Crystal; Space group; System; Theory; Remark; Result; experimental value
SiC; P42/mnm; -; r2SCAN meta-GGA; -; "ρ 3.09 g/cm³; energy relative to competing phases 84 meV/atom; atomization energy per atom 6.36 eV/atom"; "SiC (2H wurtzite, P63mc): density = 3.2 g/cm³ (single crystal, X-ray density, X-ray diffraction); SiC (phase not stated): cohesive energy = 295 kcal/mol"
Ba2PbZrO6; R-3; neutral V_O center, oxygen chemical potential at its upper limit; r2SCAN meta-GGA; -; defect formation enthalpy ΔH_f 3.07 eV; -
Hf3Ta2Si3N; P63/mcm; (21-30) surface; r2SCAN meta-GGA; -; WF 4.54 eV; -
ordered OsGe0.5Si0.5(10-2) slab; P2_1; -; r2SCAN meta-GGA; -; WF 4.88 eV; -
Ba3PdAu2Al9; P4/nmm; -; r2SCAN meta-GGA; -; E_form -0.50 eV/atom; -
K3BiO; Cm; -; r2SCAN+rVV10; -; volume per atom 31.3 Å3/atom; -
LiScTe2; P-3m1; interstitial H; r2SCAN meta-GGA; -; "H–host binding energy for a single guest atom -1.64 eV; ΔV on adding one H atom -3.8 Å³; change in the cell's net magnetic moment due to a single hydrogen interstitial 0.00 μB"; -
Y2Sc4WN8; Cm; -; r2SCAN meta-GGA; -; volume per atom 12.8 Å3/atom; -
MnAl2O4 spinel; Fd-3m; -; r2SCAN+U+rVV10; -; "ρ 4.18 g/cm³; energy relative to competing phases -27 meV/atom"; density = 4.03 g/cm³ (spinel, X-ray density, from cell of artificial compound)
BaLa2O4; Fd-3m; (211) surface; r2SCAN meta-GGA; may be polar; specific surface energy 0.93 J/m2; -
Al2SnTe4; I422; -; r2SCAN+rVV10; -; magnetic moment 0.00 μB per atom; -
ScV3O9; P-1; -; r2SCAN+U; -; E_form -2.62 eV/atom; -
In2Rh2O7; Fd-3m; -; r2SCAN meta-GGA; -; "largest atomic magnetic moment 0.53 μB; magnetization 0.19 T; unsigned degree of spin polarisation at E_F 100 %; energy advantage of parallel spin alignment over the best alternative arrangement 27 meV per magnetic atom"; -
CsNi3In5; P6/mmm; -; r2SCAN+rVV10; -; "ρ 6.40 g/cm³; energy relative to competing phases 50 meV/atom; atomization energy per atom 3.39 eV/atom; Fermi-level density of states 0.31 per eV per atom"; -
Ti4NbSbO13; P2/m; -; r2SCAN+U; -; volume per atom 12.8 Å3/atom; -
alpha-strontium metatantalate; -; -; r2SCAN meta-GGA; without LO-TO splitting; maximum zone-center phonon frequency (no LO-TO splitting) 910 cm-1; -